## substrate-free ZrO2 film with a thickness of 8 cation layers, cut parallel to the (011) plane of the polar Pca21 crystal, 38 Å² surface cell with NH occupying 1 of the O sites on each side, polar along [001], faces identified by polarization as cut
r2SCAN+rVV10 results
remark: not checked against measurements; the film left that phase as it relaxed, and what it became depends on the search; sensitive to the arrangement of H
vacuum level difference between the polar faces (positive minus negative): 0.00 eV

## substrate-free Hf0.5Zr0.5O2 film with a thickness of 12 cation layers, cut parallel to the (101) plane of the polar Pca21 crystal, polar along c, Hf and Zr ordered in alternate layers, positive face carrying 1 extra OH⁻ and negative face 1 extra H⁺ per 37 Å²
r2SCAN+rVV10 results
remark: not checked against measurements; sensitive to the arrangement of H
vacuum level difference between the polar faces (positive minus negative): 0.42 eV
ionization energy shift with respect to the bare film (referenced to the bulk band edge, average of both faces): -0.54 eV

## substrate-free HfO2 film with a thickness of 4 cation layers, cut parallel to the (001) plane of the polar Pca21 crystal, polar axis [001], adsorbed species: OH⁻ (positive face) and H⁺ (negative face), 1 each per 26 Å²
r2SCAN on r2SCAN+rVV10 geometries results
remark: not checked against measurements; sensitive to the arrangement of H
vacuum level difference between the polar faces (positive minus negative): -0.03 eV